According to DFT-LDA, a neutral Mn monovacancy in HfMnO3 (R3c) (supercell size: 40 atoms) has a computed largest gap near EF of 0.298 eV and a computed energy gap between occupied and unoccupied states of 0.000 eV.
According to MACE-MPA-0 (machine-learned potential), the (10-10) hcp Hf surface (P63/mmc) (slab thickness = 8.2 Å) has an E_surf of 1.82 J m-2.
According to DFT (PBE), the (100) In2CuPS2 surface (I-4m2) (slab thickness = 6.0 Å) (remark: doubtful: it includes the strain energy of another functional's geometry) has an E_surf of 0.54 J m-2.
At the DFT (PBEsol) level, the (11-20) surface of Sn2SiGe3 (P3m1) (6.3 Å film, hydrogen-capped) shows a surface energy referenced to the bulk and molecular H2 of 0.291 J m-2.
According to DFT (PBE), ZrHfO4 (I41/a) has an orientationally averaged electronic relative permittivity εr,∞ of 5.318, a directionally averaged long-wavelength refractive index of 2.306 and a refractive index difference ne − no of -0.114.
At the DFT (r2SCAN) level, a neutral Zn vacancy (site 2 of 3) in Cd2Zn3S3Te2 (R3m) (30-atom cell) shows an average nearest-neighbor outward relaxation at the defect site of 0.151 Å and a greatest distance moved by any host atom of 0.282 Å.
According to SevenNet-l3i5 (machine-learned potential), AlScO3 (C2/m) has a bulk modulus B of 154 GPa. In experiments on AlScO3 (orthorhombic perovskite, Pnma), the bulk modulus is 218 GPa (298 K).
According to LAK, the neutral H interstitial in Mo2WC3 (P-6m2) (relative to the pure elements, supercell of 24 atoms) (remark: doubtful: it includes the strain energy of another functional's geometry) has a formation enthalpy of 0.68 eV.
According to DFT-LDA, the (100) ScB2N3 surface (C2/m) (slab thickness = 10.6 Å) has a VBM depth below vacuum of 4.79 eV.
According to DFT (PBEsol), GaAl4As4P (I-4) has an E_f of -0.43 eV/atom.
According to DFT (PBE), S substituting for N in TiMoN (C2/c) (1 in 10) (remark: doubtful: it includes the strain energy of another functional's geometry) has a substitutional energy of 2.10 eV.
According to DFT-LDA, the (100) GaInSeTe surface (C2) (slab thickness = 12.7 Å) has a VBM depth below vacuum of 5.24 eV.
At the DFT (PBEsol) level, the (11-20) IrMo surface (P-6m2) (slab thickness = 5.5 Å) shows an E_vac − EF of 4.59 eV.
At the DFT (PBE) level, the (100) Rh3Te2 surface (Cmcm) (slab thickness = 3.7 Å) (remark: doubtful: it includes the strain energy of another functional's geometry) shows an E_surf of 0.44 J m-2.
According to DFT (PBEsol), SnGe3Si2N8 (C2) has an a of 9.555 Å, a lattice constant b of 6.878 Å and a c-axis length of 6.688 Å.
At the DFT (PBE) level, the (110) fluorite-type NiSi2 surface (slab thickness = 7.7 Å) (remark: doubtful) shows a DOS near EF (about ±0.2 eV) of 0.266 states/eV per atom.